Calculations on a pair of substitutional Co and F atoms on the Cu sublattice of Cu (Fm-3m) (108 atoms in the defect-free supercell) with RPBE on rescaled r²SCAN geometries (remark: not checked against measurements; only an order of magnitude, with no vibrational entropy) yield a log₁₀ K_pair at 100 °C (dilute-limit equilibrium ratio of pair concentration to the product of isolated-solute concentrations, all per host atom) of 0.7 and a log₁₀ K_pair at 400 °C (dilute-limit equilibrium ratio of pair concentration to the product of isolated-solute concentrations, all per host atom) of 0.6.
Calculations on the C-P pair (interstitial C and P on Mo's site) in Mo (Im-3m) (108-site supercell) with PBEsol on rescaled r²SCAN geometries (remark: not checked against measurements; the interaction reaches far, so further shells and periodic images may matter; only an order of magnitude, with no vibrational entropy) yield a log₁₀ K_pair at 100 °C (dilute-limit equilibrium ratio of pair concentration to the product of isolated-solute concentrations, all per host atom) of 12.3 and a log₁₀ K_pair at 400 °C (dilute-limit equilibrium ratio of pair concentration to the product of isolated-solute concentrations, all per host atom) of 6.9.
Calculations on the F-O complex (off-center substitutional F at the Ru site, interstitial O) in intermetallic RuAl (Pm-3m, no. 221) (CsCl-type, supercell with 108 lattice sites) with RPBE on rescaled r²SCAN geometries (remark: not checked against measurements; may include binding to the vacancy beside F; only an order of magnitude, with no vibrational entropy) yield a log₁₀ K_pair at 100 °C (dilute-limit equilibrium ratio of pair concentration to the product of isolated-solute concentrations, all per host atom) of 16.8 and a log₁₀ K_pair at 400 °C (dilute-limit equilibrium ratio of pair concentration to the product of isolated-solute concentrations, all per host atom) of 9.6.
With RPBE on rescaled r²SCAN geometries, we obtain for the Mn_Co + O_i defect complex in Co (Fm-3m) (108 atoms in the defect-free supercell) (remark: not checked against measurements; the functionals find different magnetic states; only an order of magnitude, with no vibrational entropy) a log₁₀ K_pair at 100 °C (dilute-limit equilibrium ratio of pair concentration to the product of isolated-solute concentrations, all per host atom) of 3.8 and a log₁₀ K_pair at 400 °C (dilute-limit equilibrium ratio of pair concentration to the product of isolated-solute concentrations, all per host atom) of 2.4.
Calculations on the Cu_Ir + N_i defect complex in Ir (Fm-3m) (108 atoms in the defect-free supercell) with RPBE on rescaled r²SCAN geometries (remark: not checked against measurements; only an order of magnitude, with no vibrational entropy) yield a log₁₀ K_pair at 100 °C (dilute-limit equilibrium ratio of pair concentration to the product of isolated-solute concentrations, all per host atom) of 3.1 and a log₁₀ K_pair at 400 °C (dilute-limit equilibrium ratio of pair concentration to the product of isolated-solute concentrations, all per host atom) of 2.2.